MACE-MPA-0 (machine-learned potential) gives hexagonal AgSrSb in P-6m2, no. 187 a Hill shear modulus of 21.60 GPa, a Young's modulus (Voigt–Reuss–Hill average) of 54.13 GPa, an elastic constant C11 of 82.66 GPa, an elastic constant C12 of 37.84 GPa, an elastic constant C13 of 13.03 GPa and an elastic constant C33 of 52.89 GPa.

GGA-PBEsol predicts that tetragonal B2PN in P-4m2, no. 115 has a Hill shear modulus of 214.5 GPa, a Young's modulus (Voigt–Reuss–Hill average) of 491.7 GPa, an elastic constant C11 of 515.7 GPa, an elastic constant C12 of 39.76 GPa and an elastic constant C13 of 118.2 GPa.